| Compound | Symmetry | Case | Theory | Remark | Overall ΔE per removed atom [eV] |
|---|---|---|---|---|---|
| amorphous GaF3 | - | reaction Ga* + 3 F* + 3 C2H6(g) → Ga vacancy + Ga(C2H5)3(g) + 3 HF(g) at a top Ga atom (originally bonded to 5 F), periodic surface cell, 1.39 nm² in area | r2SCAN+rVV10 | this method missed its lab check on which materials etch; one site of one small amorphous model | 6.30 |
| m-HfO2(-111) chlorinated to 9.2 Cl per nm² | - | reaction Hf* + 4 Cl* + 4 H2O(g) → Hf vacancy + Hf(OH)4(g) + 4 HCl(g) at a top Hf atom (originally bonded to 4 O and 3 Cl), periodic surface cell, 1.31 nm² in area | HSE06-D3(BJ)//r2SCAN+rVV10 | r2SCAN+rVV10 missed its lab check on which materials etch; includes the strain of a crowded layer; may include a rearrangement of the surface | 3.50 |
| Fe(110) with an adatom | - | reaction Fe* + 2 HCl(g) + pyridine(g) → FeCl2(py)(g) + H2(g) (py = pyridine) at the added Fe atom (originally bonded to 4 Fe), 1.44 nm² cell | r2SCAN+rVV10 | not checked against measurements | -1.49 |
| fluorine-terminated m-ZrO2(-111) with a F surface density of 18.0 nm⁻² | - | reaction Zr* + 4 F* + H2(g) → Zr vacancy + ZrHF3(g) + HF(g) at a top Zr atom (originally bonded to 6 F; already out on the surface, 6.4 Å from its lattice site), rebuilt surface geometry, in-plane cell area 1.33 nm² | rev-vdW-DF2//r2SCAN+rVV10 | r2SCAN+rVV10 missed its lab check on which materials etch; the surface has many rebuilt forms, and lower ones may exist; the surface is metastable, as it has a lower form | 4.21 |
| (111) facet of CaF2 | - | reaction Ca* + 2 F* + CH3OH(g) → Ca vacancy + CaF(OCH3)(g) + HF(g) at a top Ca atom (originally bonded to 7 F), periodic surface cell, 1.52 nm² in area | RPBE//r2SCAN+rVV10 | r2SCAN+rVV10 missed its lab check on which materials etch | 5.43 |
| CuCl2 (bulk) | C2/m | etch reaction CuCl2(s) + 2 HNMe2(g) → Cu(NMe2)2(g) + 2 HCl(g) | RPBE//r2SCAN+rVV10 | only r2SCAN+rVV10 has a lab check's verdict | 1.63 |
| (111) facet of CdF2 | - | reaction Cd* + 2 F* + HCOOH(g) → Cd vacancy + CdF(HCOO)(g) + HF(g) at a top Cd atom (originally bonded to 7 F), periodic surface cell, 1.50 nm² in area | rev-vdW-DF2//r2SCAN+rVV10 | r2SCAN+rVV10 missed its lab check on which materials etch | 3.50 |
| CuO (bulk) | P21/c | etch reaction CuO(s) + 2 Hacnac(g) → Cu(acnac)2(g) + H2O(g) (acnac = 4-iminopent-2-en-2-olate) | r2SCAN+rVV10 | r2SCAN+rVV10 distorts this crystal's cell | 0.10 |
| (110) facet of MgF2 | - | reaction Mg* + 2 F* + 2 Htfac(g) → Mg vacancy + Mg(tfac)2(g) + 2 HF(g) (tfac = trifluoroacetylacetonate) at a top Mg atom (originally bonded to 5 F), periodic surface cell, 1.58 nm² in area | rev-vdW-DF2//r2SCAN+rVV10 | r2SCAN+rVV10 missed its lab check on which materials etch | 3.98 |
| CuCl (bulk) | F-43m | etch reaction CuCl(s) + Hhfac(g) → Cu(hfac)(g) + HCl(g) | HSE06-D3(BJ)//r2SCAN+rVV10 | only r2SCAN+rVV10 has a lab check's verdict | 2.66 |
| (-111) facet of HfF4 | - | reaction Hf* + 4 F* + 2 Si(CH3)3(OCH3)(g) → Hf vacancy + HfF2(OCH3)2(g) + 2 SiF(CH3)3(g) at a top Hf atom (originally bonded to 6 F), periodic surface cell, 1.78 nm² in area | ωB97M-V//r2SCAN+rVV10 | r2SCAN+rVV10 missed its lab check on which materials etch | 2.67 |
| bulk LaCl3 | P63/m | etch reaction LaCl3(s) + dmpe(g) → LaCl3(dmpe)(g) (dmpe = 1,2-bis(dimethylphosphino)ethane) | RPBE//r2SCAN+rVV10 | only r2SCAN+rVV10 has a lab check's verdict | 0.22 |
| amorphous HfOF2 | - | reaction Hf* + 4 F* + pyridine(g) → Hf vacancy + HfF4(py)(g) (py = pyridine) at a top Hf atom (originally bonded to 6 F), 1.39 nm² cell | ωB97M-V//r2SCAN+rVV10 | not checked against measurements; one site of one small amorphous model | 1.87 |
| ScF3 (bulk) | Pm-3m | etch reaction ScF3(s) + 2 PEt3(g) → ScF3(PEt3)2(g) | rev-vdW-DF2//r2SCAN+rVV10 | only r2SCAN+rVV10 has a lab check's verdict | 1.10 |
| AlF3 (bulk) | R-3c | etch reaction AlF3(s) + H2O(g) → AlF2(OH)(g) + HF(g) | RPBE//r2SCAN+rVV10 | only r2SCAN+rVV10 has a lab check's verdict | 2.27 |
| LaF3 (bulk) | P-3c1 | etch reaction LaF3(s) + 2 CF3COOH(g) → LaF(CF3COO)2(g) + 2 HF(g) | r2SCAN+rVV10 | - | 4.18 |